Calculated properties

Calculations on TaMoSi(010) surface (Ima2) (9.0 Å thick film) with DFT (r2SCAN) yield a surface energy of 3.1 J/m².
With EAM (force field), we obtain for Ag8Cu(001) surface (P-1) (12.2 Å thick film) a surface energy of 1.1 J/m².
With PBEsol+D3(BJ), we obtain for the (010) surface of In2AlP3 (Cm) (18.3 Å film) (remark: doubtful: it includes the strain energy of another functional's geometry) a surface energy of 1.1 J/m².
With DFT (r2SCAN), we obtain for Fe3Ni2(100) surface (Pmna) (4.0 Å thick film) (remark: doubtful: it includes the strain energy of another functional's geometry) a surface energy of 2.2 J/m².
Calculations on MgYTl(10-10) surface (P-62m) (6.5 Å thick film) with SevenNet-0 (machine-learned potential) yield a surface energy of 0.8 J/m².
Calculations on YCuBi2(100) surface (P4/nmm) (4.5 Å thick film) with DFT (r2SCAN) yield a surface energy of 0.5 J/m².
With TM, we obtain for MgScGa(110) surface (F-43m) (6.8 Å thick film) a surface energy of 1.3 J/m².
Calculations on PtPd8As2(110) surface (C2/m) (11.5 Å thick film) with r²SCAN+SOC (remark: doubtful: it includes the strain energy of another functional's geometry) yield a surface energy of 1.4 J/m².
With PET-OMat-S (machine-learned potential), we obtain for CoAg2Cu(11-20) surface (R3m) (6.8 Å thick film) a surface energy of 1.0 J/m².
Calculations on the (010) surface of Sr2Ag2ZrS5 (C2/m) (5.8 Å film) with HISS (remark: doubtful: it includes the strain energy of another functional's geometry) yield a surface energy of 0.8 J/m².
With DFT (r2SCAN), we obtain for SrCa2Zn2(100) surface (Cmmm) (4.4 Å thick film) a surface energy of 0.6 J/m².
Calculations on the (110) surface of TaNb9 (P4/mmm) (9.2 Å film) with DFT-PBEsol yield a surface energy of 2.3 J/m².
Calculations on CsLaTe2(11-20) surface (R3m) (7.0 Å thick film) with r²SCAN+SOC (remark: doubtful: it includes the strain energy of another functional's geometry) yield a surface energy of 0.5 J/m².
Calculations on K2PtSb2(100) surface (Cmcm) (13.8 Å thick film) with r²SCAN+D3(BJ)-ATM yield a surface energy of 0.3 J/m².
Calculations on Ag2AlF5(100) surface (Immm) (9.2 Å thick film) with PET-MAD-S 1.6 (machine-learned potential) yield a surface energy of 0.7 J/m².
Calculations on the (110) surface of Mn4FePtNi4 (P4/m) (9.4 Å film) with DFT-PBEsol yield a surface energy of 2.2 J/m².